Calculations on Pt3Ag2Cu2 in C2/m with DFT-PBEsol yield a softest optical mode frequency at q = 0 (negative if unstable) of 80.12 cm-1.

With DFT-PBEsol, we obtain for VTi2Si2C5 in P3m1 a softest optical mode frequency at q = 0 (negative if unstable) of 72.03 cm-1.

Calculations on CaAg2CuF8 in I-4 with SevenNet-l3i5 (machine-learned potential) yield a softest optical mode frequency at q = 0 (negative if unstable) of -77.46 cm-1.

With DFT-HSE06, we obtain for La4RhCu3 in Pmm2 a softest optical mode frequency at q = 0 (negative if unstable) of 31.67 cm-1.